When MgY2F8 [C2/m, #12] (uniaxial strain ∥ [010]: +3%, transverse dimensions constant) is calculated with r2SCAN+D3(BJ)-ATM, the total (electronic + ionic) dielectric constant is 8.8.
When TaNbCo2Ge2 [P-4m2] is calculated with LDA, the total (electronic + ionic) dielectric constant is 30.8.
We ran PBEsol on β-TaNO [P21/c, #14] ((010) plane strained biaxially by -0.8%) and found that its total (electronic + ionic) dielectric constant is 26.1.
When RbAg3Te2 [P-3m1, #164] is calculated with r2SCAN+D4, the total (electronic + ionic) dielectric constant is 7.0.
When Rb2PdSSe [Imm2] is calculated with PBEsol, the total (electronic + ionic) dielectric constant is 9.7.
We ran PBEsol on RbGaC2O6 [R-3] and found that its total (electronic + ionic) dielectric constant is 7.3.
When AlGa3TiO8 [Cm, #8] (P = 10 GPa) is calculated with r²SCAN, the total (electronic + ionic) dielectric constant is 24.3.
When K2AuCuS2 [C2/m, #12] is calculated with r²SCAN, the total (electronic + ionic) dielectric constant is 8.9.